DFT results

| Compound | System | Method | Remark | Result |
|---|---|---|---|---|
| AlN | yttrium–magnesium defect pair (Y_Al–Mg_Al), q = -1 | r2SCAN | such values missed their lab check | N 1s initial-state CLS (binding-energy scale, perfect-crystal reference) of one atom at a distance of 1.4 Å from the defect centre -1.50 eV; N 1s initial-state CLS (binding-energy scale, perfect-crystal reference) of one atom at a distance of 2.0 Å from the defect centre -0.65 eV; initial-state EB(defective) − EB(pristine) for N 1s, averaged over 2 atoms 2.8 Å from the defect center -0.97 eV; initial-state EB(defective) − EB(pristine) for N 1s, averaged over 2 atoms 3.1 Å from the defect center -1.20 eV; N 1s initial-state CLS (binding-energy scale, perfect-crystal reference) of one atom at a distance of 3.6 Å from the defect centre -0.67 eV; N 1s initial-state CLS (binding-energy scale, perfect-crystal reference) of one atom at a distance of 4.3 Å from the defect centre -0.24 eV |
| hexagonal BN | beryllium–boron defect pair (Be_B–B_N), experimental lattice constants, q = +3 | r2SCAN | such values missed their lab check | initial-state EB(defective) − EB(pristine) for N 1s, averaged over 2 atoms 1.6 Å from the defect center 3.83 eV; N 1s initial-state CLS (binding-energy scale, perfect-crystal reference) of one atom at a distance of 2.6 Å from the defect centre 4.61 eV; average initial-state N 1s core-level shift (CLS, binding-energy scale) from pristine bulk for 2 atoms in the shell 2.7 Å from the defect center, lower in value of the shell's 2 environments 2.85 eV; N 1s BE shift vs. defect-free bulk in the initial-state approximation (single atom 2.7 Å from the defect centre, higher-valued of 2 environments at this distance) 3.57 eV; initial-state EB(defective) − EB(pristine) for N 1s, averaged over 2 atoms 3.5 Å from the defect center 2.27 eV |